DFT results

## BaPdGaSi2 (I4mm)
rev-vdW-DF2 results
calculated band gap: 0.00 eV